{"formula": "Ti2Cr2CN3", "sg": "R-3m", "case": "neutral Cr-on-Ti antisite, 32-atom cell", "xc": "r²SCAN+rVV10", "mean density of states in a window of roughly ±0.4 eV centred on E_F [states/eV per atom]": 0.465, "DOS spin polarization near E_F [%]": 37.57, "M_tot per cell [μB]": 21.78, "maximum local spin moment [μB]": 2.423}